We ran r²SCAN + defect scattering theory on a Pd-for-Ni substitution in NiSi (No. 62) (remark: not checked against measurements) and found that its direction-averaged residual resistivity per atomic percent in the dilute limit is 1.00 μΩ cm per at.%, its a-axis residual resistivity per atomic percent in the dilute limit is 0.887 μΩ cm per at.%, its Δρ$_{0}$,b/c in the dilute limit is 0.920 μΩ cm per at.% and its residual resistivity increase per at.% of defects along [001], dilute limit is 1.20 μΩ cm per at.%.
We ran PBEsol + defect scattering theory on substitutional Ag in Nb (No. 229) and found that its residual resistivity per atomic percent in the dilute limit is 3.37 μΩ cm per at.%.